DFT results

Task: estimate the r2SCAN meta-GGA result for Ga5Pu (I4/mmm).
Answer: magnetic moment per atom 0.00 μB/atom

Q: What does r2SCAN+rVV10 give for white P (P-1)?
A: The magnetic moment per atom is 0.00 μB/atom.

Task: estimate the r2SCAN meta-GGA result for ordered YTe0.5S0.5 (R3m).
Answer: magnetic moment per atom 0.00 μB/atom

Q: What does r2SCAN meta-GGA give for trirutile zinc antimonate?
A: The magnetic moment per atom is 0.00 μB/atom.

Task: estimate the r2SCAN meta-GGA result for Pd5Se2 (C2/c).
Answer: magnetic moment per atom 0.00 μB/atom

Q: What does r2SCAN meta-GGA give for Ca3H8La (Pm-3m)?
A: The magnetic moment per atom is 0.00 μB/atom.

Task: estimate the r2SCAN meta-GGA result for O6RuSr3 (R-3).
Answer: magnetic moment per atom 0.20 μB/atom

Task: estimate the r2SCAN meta-GGA result for C2CaIn2 (P-3m1).
Answer: magnetic moment per atom 0.00 μB/atom

Task: estimate the r2SCAN meta-GGA result for HoFe2Al (R-3m) (remark: 4f moments left out).
Answer: magnetic moment per atom 0.00 μB/atom

Task: estimate the r2SCAN meta-GGA result for antiperovskite Mn3NSn (Pm-3m) (remark: the magnetic order is undecided).
Answer: magnetic moment per atom 0.00 μB/atom
As measured, it has a saturation moment per atom of 0.396 μB (perovskite, ferromagnetic, per Mn atom).

Q: What does r2SCAN+rVV10 give for Pb7SnTe8 (Fm-3m)?
A: The magnetic moment per atom is 0.00 μB/atom.

Task: estimate the GGA-PBEsol result for Pd5TlAs (P4/mmm).
Answer: magnetic moment per atom 0.00 μB/atom